bare Cu(111) surface, reaction C2H3O2* → C2H3O* + O* at a full inhibitor layer of acetic acid (bound by AcOH → C2H3O2* + ½ H2; 6.7 per nm²), A = 1.48 nm² per cell by transition-state theory on r2SCAN+rVV10 (remark: this method missed its lab check on layers' densities and losses; faster ways of decomposing weren't searched; the product can fall back, so it assumes a further step that takes 1 s; the products may lie far above their lowest places) -> log10 of the net rate per site in s⁻¹ at 150 °C, ignoring competing reactions -26.5, log10 of the net rate per site in s⁻¹ at 250 °C, ignoring competing reactions -21.5, log10 of the net rate per site in s⁻¹ at 350 °C, ignoring competing reactions -18.0, log10 of the net rate per site in s⁻¹ at 450 °C, ignoring competing reactions -15.5
bare Si(100), with buckled dimers (p(2×2)), reaction ZrCl4 → ZrCl3* + Cl* (dissociative adsorption), in-plane supercell area of 1.18 nm² by rev-vdW-DF2//r2SCAN+rVV10 (remark: r2SCAN+rVV10 missed its lab check on barriers; a higher saddle may lie on the way; the saddle covers only a later part of the step) -> E(TS) − E(adsorbed reactants) 0.07 eV, E_TS relative to the separated reactants -1.50 eV, E_a (reverse) 0.06 eV, overall E_a (max. rise from any state to a later state) 0.07 eV
AlCl3 on a GaN(0001) slab with 75% as many Cl as top Ga atoms, 0.95 intact molecules per nm² by RPBE-D3//r2SCAN+rVV10 (remark: not checked against measurements; the slab has an unscreened polarization field; counts from the monomer, though the vapour can be largely dimers) -> E_ad (negative values indicate attraction to the surface) -0.41 eV
the aqueous equilibrium [MoOF2(OH)(H2O)2] + HF ⇌ [MoOF3(H2O)2] + H2O by ωB97M-V/C-PCM//B3LYP-D4 with no outer waters (remark: not checked against measurements, and ωB97M-V/SMD's mean absolute error on binding constants is 8.1 log units; a structure keeps a stray imaginary mode) -> log K at 25 °C 7.2